DFT results

a-InGaZnO$_4$, O atom (bonded to 2 Ga and 1 Zn; 2.94 Å from the defect) at an O vacancy (charge +2; the missing O was bonded to 2 Ga and 1 Zn; nearest metals Zn at 1.9 Å, Ga at 2.1 Å, Ga at 2.7 Å, In at 3.6 Å and Ga at 3.8 Å)
functional: DFT (r2SCAN)
remark: not checked against measurements; a learned potential made the glass; includes a lasting rearrangement of the glass; without the cell's charged background, about 0.2 eV higher per unit of positive charge; with the core hole its sign may differ
initial-state O 1s core-level binding energy shift relative to the O average in the defect-free film: -0.30 eV
O 1s binding energy shift in the initial-state approximation, relative to the same atom without the defect: -0.34 eV

*H$_2$O + *I → *HI + *OH on Mo(111)
functional: harmonic transition-state theory on r2SCAN+rVV10//rev-vdW-DF2
remark: the same calculation in rev-vdW-DF2 missed its lab check on barriers
log₁₀(k$_1$/s⁻¹), forward step, per site with θ = 1 for each adsorbed reactant, T = 200 °C: -4.5
log₁₀(k$_1$/s⁻¹), forward step, per site with θ = 1 for each adsorbed reactant, T = 300 °C: -1.6
log₁₀(k$_1$/s⁻¹), forward step, per site with θ = 1 for each adsorbed reactant, T = 400 °C: 0.4
lg(k$_{rev}$/s⁻¹) at 300 °C, site-normalised, unit coverages: 10.8

hydroxylated α-Al$_2$O$_3$(0001) slab bearing 15.3 bridging OH per square nanometer of surface, band of the C-C stretch of CH bonded to two C and Hf (mixed with the bend of CH bonded to two C and Hf; the 4th highest in wavenumber of 4 such; one mode per cell) at the reacting site after the step O-H* + Hf(MeCp)2Me(OMe) → O-Hf(MeCp)2(OMe)* + CH4, 1.4 nm² cell
functional: rev-vdW-DF2
remark: the product may have lower forms
mean bond length ⟨r⟩ of the stretching bonds: 1.419 Å

HfZrO4 (space group Pc), interstitial O, polar orthorhombic phase, Hf and Zr in alternate (001) planes, charge -2
functional: DFT (r2SCAN)
net Bader charge of one oxygen atom located 4.0 Å from the centre of the defect: -1.30 e
net Bader charge of one oxygen atom located 4.2 Å from the centre of the defect: -1.35 e
net Bader charge of one zirconium atom located 5.1 Å from the centre of the defect: 2.65 e

isolated neutral Cs–Pb atom pair, lowest electronic state found, relative to the separate atoms
functional: scalar-relativistic r2SCAN
remark: not checked against measurements
interaction energy at a separation of 0.9 Å: 616.3 eV
interaction energy at a separation of 1 Å: 394.2 eV
interaction energy at a separation of 1.1 Å: 257.0 eV

bare Ru(0001), ordered monolayer of the phosphonic acid C11H26NO3P (R-PO(OH)2 → RPO3H* + ½ H2, R = 11-aminoundecyl), 4.54 molecules per nm², 2 per cell
functional: r2SCAN+rVV10 on rev-vdW-DF2 geometries
remark: this kind of calculation missed its lab check; such changes were mostly too negative
ΔΦ: -2.96 eV

F on O's site in amorphous In-Ga-Zn oxide (In:Ga:Zn = 5:1:6), at an O site originally bonded to Ga at 1.90 Å, Zn at 1.97 Å, In at 2.11 Å, Zn at 2.12 Å, Fermi level at the conduction band minimum, against ½F2 and ½O2
functional: HSE06 (relaxed in HSE06)
remark: a learned potential made the glass; not checked against measurements; one site in one model
energy required to form the defect in charge state +1: -1.26 eV

La$_2$O$_3$ (amorphous), reaction La-O + HF → La-F + H-O of one molecule with one La-O bond, mean over 3 typical bonds
functional: r2SCAN on r2SCAN+rVV10 geometries
remark: the same calculation in r2SCAN+rVV10 missed its lab check on reaction energies; a learned potential made the glass; the search is unsure in glasses with a metal; at some sites the attacked bond doesn't fully break
overall reaction energy from the free gas molecule and guest-free glass to the product (negative if downhill): -1.37 eV

zincblende boron nitride, substitutional Cu on the B site, defect charge -2, concentration 1e20 cm⁻³, carrier-phonon scattering not included
functional: HSE06 (partly with r2SCAN force constants) + T-matrix and Boltzmann transport
remark: the same calculation in r2SCAN missed its lab check on dopants that give free carriers; the defect's scattering is probably a little low; from a small supercell, whose images affect the defect strongly
lattice thermal conductivity reduction at 300 K: 60 %
1/κ$_{defective}$ − 1/κ$_{pristine}$ at 300 K: 1.7 m K/kW

clean m-ZrO$_2$($\bar{1}$11), C atom (in C3H8N; bonded to 3 H and N) of the adsorbed product of the step Hf(NEtMe)4 → Hf(NEtMe)3* + NEtMe*, coverage 0.75 per nm²
functional: r2SCAN+rVV10
remark: the product may have lower forms
length of the C–H bond: 1.10 Å
length of the C–N bond: 1.45 Å
height relative to the topmost heavy atom of the surface before adsorption: 1.8 Å

ZrCo$_2$Si$_2$ (space group I4/mmm)
functional: RPBE
remark: not checked against measurements
ρ₀λ product along a (constant mean free path approximation): 16.7 ×10⁻¹⁶ Ω m²
c-axis ρ₀λ figure of merit in the constant-mean-free-path approximation: 8.50 ×10⁻¹⁶ Ω m²
orientation-averaged ρ₀λ figure of merit in the constant-mean-free-path approximation: 12.6 ×10⁻¹⁶ Ω m²

a free-standing (010) film of 9 cation layers cut from β (C2/m) Ga2O3, indexed on a 12.2 × 3.0 × 5.8 Å cell, bare
functional: r2SCAN+rVV10
remark: not checked against measurements; the k-mesh can miss a band edge
average ionization potential of the two surfaces: 6.75 eV
EA (average of both surfaces): 4.87 eV
calculated E$_{gap}$ (counting any surface states): 1.89 eV

gaseous As2H4, name: diarsane
functional: ωB97M-V//ωB97X-D3(BJ)
As(4p) character of the hole left by vertical ionisation: 82 %
As(4s) character of the hole left by vertical ionisation: 13 %
RMS radius of the orbital vacated by vertical ionization: 2.0 Å

an O vacancy near the interface of SiO2 on Si0.5Ge0.5(001) strained to Si, 2.7 Å into the amorphous SiO2 from interface 1, at a site bonded to 2 Si
functional: HISS
remark: one site in one model; not converged with the cell's size; the same calculation in HSE06 missed its lab check
disproportionation energy U_eff for 2 D^q → D^(q+1) + D^(q−1), q = +1: -2.43 eV

AlH$_3$(N(CH$_3$)$_3$)(a) → AlH$_3$(a) + N(CH$_3$)$_3$(a) on mixed Al/Ir-terminated IrAl (110)
functional: r2SCAN+rVV10//rev-vdW-DF2
remark: this method puts whole depositions too far uphill; a bond is so stretched that an adsorbate may be little more than its pieces
Δ$_r$E for separately adsorbed species: 0.28 eV

[In(C$_2$H$_7$O$_7$P$_2$)(H$_2$O)$_4$]2+ cation in aqueous media, octahedral, singlet, ligand bound by 2 phosphoryl O, protonated at alcohol O and phosphoryl O ×3; ligand, in any protonation state: 1-hydroxyethane-1,1-diphosphonate
functional: B3LYP-D4/C-PCM with no outer waters
shortest bond length from In to the ligand's phosphoryl O: 2.134 Å
longest bond length from In to the ligand's phosphoryl O: 2.167 Å
shortest In–OH2 bond length: 2.198 Å
longest In–water bond distance: 2.207 Å

monoclinic HfO2(010) between W(110) electrodes with 5.6 more O per nm², O atom (bonded to 2 Hf at 1.99 Å with an angle of 109°; 2.0 Å from the defect's centre; 1.8 Å into the monoclinic HfO2(010) from the electrode's outer plane) at a W vacancy (in the electrode's outer plane) in a stack
functional: LAK ΔSCF on r2SCAN geometries
remark: atoms' shifts narrowly missed their lab check; one small model of the interface; the oxide's binding energies are probably too high
O 1s core-level binding energy referenced to E$_F$ and calibrated against one experimental peak: 530.23 eV

O$_3$ on α-cristobalite SiO$_2$ (101) with 4.9 CH$_3$ groups bonded to Si per square nanometre, coverage 0.61 per nm², intact
functional: ωB97M-V//r2SCAN+rVV10
remark: not checked against measurements; at best metastable, as a reacted form is lower in r2SCAN+rVV10
adsorption energy, negative when adsorption is favourable: -0.20 eV

gas-phase dissociation tBuCl → tBu + Cl, parent molecule: tert-butyl chloride
functional: PBE0-D3(BJ)//ωB97X-D3(BJ)
remark: not checked against measurements
D_0: 3.46 eV

amorphous indium gallium zinc oxide with an atomic ratio of In:Ga:Zn = 1:3:6, Ga atom (neighbours O at 1.75, 1.76 and 1.77 Å; nearest metal Zn at 3.01 Å; 2.41 Å from the defect) at an O vacancy (charge +2; the missing O was bonded to 2 Ga and 2 Zn; nearest metals Zn at 2.4 Å, Ga at 2.4 Å, Zn at 2.5 Å, Ga at 3.0 Å and Zn at 3.1 Å)
functional: r2SCAN ΔSCF
remark: not checked against measurements; a learned potential made the glass; without the cell's charged background, about 0.2 eV higher per unit of positive charge
Ga 2p chemical shift in binding energy, referenced to the average of all Ga sites in the defect-free film: 0.78 eV

Rh (space group Fm$\bar{3}$m), freestanding 0.67 nm (110) film, 5 atomic layers, with 9.8 N atoms/nm² adsorbed in an ordered layer on the top face, 300 K, current along [001]
functional: DFT (r2SCAN)
remark: not checked against measurements; magnetic here, unlike the bulk, perhaps spuriously; functionals differ widely on its moments
ballistic conductance per unit width for a Fermi level shift of -0.2 eV: 9.38 G₀/nm
ballistic conductance per unit width for a Fermi level shift of -0.1 eV: 9.47 G₀/nm
ballistic conductance per unit width for a Fermi level shift of +0.1 eV: 10.0 G₀/nm
ballistic conductance per unit width for a Fermi level shift of +0.2 eV: 8.44 G₀/nm

β-Si3N4(0001) with 6.0 OH and 6.0 NH per nm², carrying the product of Mo(CO)6 → Mo(CO)5* + CO, reaction Mo(CO)5* + H2 → Mo(CO)4(H2)* + CO, 1.50 nm² cell
functional: r2SCAN+rVV10
remark: not checked against measurements; the ligand could probably leave far faster unaided; the slab has a lower form
reaction barrier from the adsorbed state: 1.25 eV
transition-state energy relative to the separated reactants: 1.17 eV

polar orthorhombic (Pca21) Hf0.5Zr0.5O2 with La on 6.25% of the cation sites, Ti on 3.12% of the cation sites and compensating vacancies on 1.56% of the O sites, stress-free, one quasi-random Zr15Hf14La2TiO63 cell
functional: r2SCAN+rVV10
effective coordination of Ti atoms: 5.7
mean Ti bond length: 2.013 Å
effective coordination of O atoms: 3.3
mean O bond length: 2.135 Å

Nb (space group Im$\bar{3}$m), Ir solute–vacancy exchange jump into a neighboring Nb site, 2.86 Å jump with fractional vector 0.5, 0.5, 0.5
functional: PBEsol + a wind-force scattering model
remark: the same calculation in r2SCAN missed its lab check; its sign is often wrong in transition metals
wind effective charge–resistivity product K for current along the hop direction (negative if the atom is pushed with the electrons): 71 micro-ohm cm